First-principles data

Crystal	Case	Theory	Remark	Result
capacitor at V = 0 (film: wurtzite AlN (0001), both electrodes: HfN (111) with Hf termination)	t$_{FE}$ = 8 cation layers, HfN (rock salt) strained to the FE, abrupt interfaces, single domain	self-consistent HSE06 on r2SCAN+rVV10 geometries	not checked against measurements; a hybrid is unreliable in the metal	out-of-plane electric field in the film (negative if it opposes the polarization) 9.9 MV/cm
amorphous In-Ga-O with In:Ga = 1:5	Ga atom (bonded to 5 O at 1.91 to 2.02 Å), pristine, quenched model 2	LAK on r2SCAN geometries	such values missed their lab check; a learned potential made the glass	quadrupole coupling C_Q of ⁷¹Ga 15.0 MHz